{"compound": "Ta(100) without adsorbates", "system": "recoil ejection of Ta from the surface, Ta PKA (outermost, 9 Ta–Ta bonds to the surface), E_PKA = 9.841 eV at 0° to the outward normal, 0.87 nm² cell, 0 K, 1 trajectory", "method": "r2SCAN molecular dynamics", "height of the Ta atom above its initial position at 185.53 fs [Å]": 3.55, "height of the Ta atom above its initial position at 233.53 fs [Å]": 4.01, "height of the Ta atom above its initial position at 293.53 fs [Å]": 4.53}